Q: What does PBE0-D3(BJ) on r2SCAN+rVV10 geometries give for the reaction Ta-O + H2 → Ta-H + H-O of one molecule with one Ta-O bond in glassy Ta2O5 (single site chosen for a low-energy TS and product: bond length 1.98 Å, Ta under attack bound to 5 O, departing O bound to 2 Ta with a bond angle of 105°) (remark: not checked against measurements; a learned potential made the glass; the search is unsure in glasses with a metal)?
A: The energy of the pre-reaction complex relative to the gas-phase molecule and the bare glass is -0.11 eV.